First-principles data

We ran a fit to the RPA's screening (on r2SCAN's bands) on Cs₂AgLuCl₆ (Fm-3m) and found that its screening wavenumber is 1.28 Å⁻¹.
When Tl3In5S8 (Cc) is calculated with a fit to the RPA's screening (on r2SCAN's bands), the screening wavenumber is 1.17 Å⁻¹.
We ran a fit to the RPA's screening (on r2SCAN's bands) on Al5SbAs4 (I-4) and found that its screening wavenumber is 1.17 Å⁻¹.
When Tl₄Ti₃S₁₄ (C2/c) is calculated with a fit to the RPA's screening (on r2SCAN's bands), the screening wavenumber is 1.24 Å⁻¹.
We ran a fit to the RPA's screening (on r2SCAN's bands) on InGaAl₂Te₆ (P1) and found that its screening wavenumber is 1.13 Å⁻¹.
We ran a fit to the RPA's screening (on r2SCAN's bands) on Cu₂GaBTe₄ (I-4) and found that its screening wavenumber is 1.22 Å⁻¹.
We ran a fit to the RPA's screening (on r2SCAN's bands) on SrAg2SiSe4 (I222) and found that its screening wavenumber is 1.24 Å⁻¹.
When NaAlGeTe₄ (I-4) is calculated with a fit to the RPA's screening (on r2SCAN's bands), the screening wavenumber is 1.09 Å⁻¹.
We ran a fit to the RPA's screening (on r2SCAN's bands) on Ca₂MgTe₃ (P6₃/mcm) and found that its screening wavenumber is 1.18 Å⁻¹.
We ran a fit to the RPA's screening (on r2SCAN's bands) on ZnNiF6 (R-3) and found that its screening wavenumber is 1.34 Å⁻¹.
When CdTe (Pa-3) is calculated with a fit to the RPA's screening (on r2SCAN's bands), the screening wavenumber is 1.16 Å⁻¹.
When MgHfS2 (P63/mmc) is calculated with a fit to the RPA's screening (on r2SCAN's bands), the screening wavenumber is 1.34 Å⁻¹.